Simulation summary

r²SCAN gives the (010) surface of Ti5Al2 (C2/m) a surface energy of 1.92 J/m².

r²SCAN gives the (0 0 1) facet of CuSb3Si2 (Cc) a surface energy of 0.62 J/m².

r²SCAN gives the (1 3 1) facet of BiMoO4 (Cmcm) a surface energy of 0.98 J/m².

PBEsol predicts that the (001) surface of IrGe (Pnma) has a surface energy of 1.72 J/m².

r²SCAN gives the (1 1 0) facet of AsGa8Mg4N15Sn4 (Cm) (remark: may be polar) a surface energy of 1.54 J/m².

r²SCAN gives the (0001) facet of AlB6Nb2 (P6/mmm) a surface energy of 2.22 J/m².

r²SCAN gives the (30-32) surface of ErRhSn (P-62m) a surface energy of 1.27 J/m².

r²SCAN predicts that the (1 0 0) facet of MgO32Pt7S8 (P-1) has a surface energy of 0.60 J/m².

r²SCAN predicts that the (1 1 1) facet of red P2Zn has a surface energy of 0.78 J/m².

r²SCAN predicts that the (001) surface of Tl3BSe3 (P21/m) has a surface energy of 0.12 J/m².

r²SCAN gives the (1 0 0) facet of Al8La7O24Y (Pm-3m) (remark: may be polar) a surface energy of 2.35 J/m².

r2SCAN+rVV10 predicts that the (0 1 1) facet of N2SiY3 (Pmmn) has a surface energy of 1.36 J/m².

r2SCAN+rVV10 gives the (02-21) facet of HfMgO3 (R3c) a surface energy of 2.21 J/m².

r²SCAN predicts that the (2 1 1) facet of pseudocubic P4Si3 (P-43m) (remark: may be polar) has a surface energy of 1.02 J/m².

r²SCAN predicts that the (3 2 0) facet of ordered CdSe0.5S0.5 (Pna2_1) has a surface energy of 0.38 J/m².

r2SCAN+rVV10 gives the (1 1 2) facet of AgCdCuSiTe4 (I-4) a surface energy of 0.54 J/m².

r²SCAN predicts that the (1 1 0) facet of orthorhombic CaO3V (Pnma) (remark: perhaps lowered by a distortion) has a surface energy of 1.05 J/m².

r²SCAN predicts that the (10-14) facet of ordered Mg0.5Cd0.5Po (R3m) has a surface energy of 0.31 J/m².

PBEsol gives the (0 1 0) facet of NZr4 (Cmce) a surface energy of 1.73 J/m².

PBEsol gives the (1 2 1) facet of orthorhombic O3SrZr (Pnma) a surface energy of 1.24 J/m².

r²SCAN gives the (01-12) facet of GeRh3Sm2 (R-3m) a surface energy of 1.44 J/m².

r²SCAN gives the (10-11) facet of PdPrSn (P-62m) a surface energy of 1.16 J/m².

r²SCAN predicts that the (3 2 1) facet of Ag5Zn8 (I-43m) (remark: perhaps lowered by a distortion) has a surface energy of 1.07 J/m².

r²SCAN predicts that the (1 0 0) facet of O6Sn2Ti (P4_2/mnm) has a surface energy of 1.24 J/m².

r²SCAN gives the (10-4) surface of Cu6ZnAl3 (P21/m) a surface energy of 1.38 J/m².

r²SCAN predicts that the (0 4 1) facet of ordered Mg1.5Zn0.5Au (Cmmm) has a surface energy of 0.94 J/m².

r²SCAN gives the (2-1-11) facet of NO2Zr6 (P-31m) a surface energy of 1.63 J/m².

r²SCAN gives the (0 1 1) facet of O11SrTi5 (P2_1/c) a surface energy of 0.92 J/m².

r²SCAN gives the (101) surface of ZrTiZn2 (P4/mmm) a surface energy of 2.07 J/m².

r2SCAN+rVV10 gives the (-1 1 1) facet of Cu2Se3SnTeZn (P1) (remark: may be polar) a surface energy of 0.55 J/m².

r²SCAN gives the (110) surface of Hf8C3N2 (C2/m) a surface energy of 2.35 J/m².

r²SCAN gives the (102) surface of Ga3AlAs4 (I-42m) a surface energy of 0.75 J/m².